[HSE06 on r2SCAN geometries] a-InGaZnO4, Zn atom (bonded to 5 O; 3.05 Å from the defect) at interstitial H (charge -1; as H on metal; nearest metals Zn at 1.7 Å, In at 1.8 Å, Ga at 2.9 Å, Zn at 3.0 Å and In at 3.2 Å) (remark: such values missed their lab check; a learned potential made the glass; usually not the lowest form at this charge; includes a lasting rearrangement of the glass): ⁶⁷Zn quadrupole coupling C_Q (eQV_zz/h) = 15.4 MHz